Computed values

[HSE06] Cs2LiAlCl6 (#225): ΔH_f = -1.93 eV atom⁻¹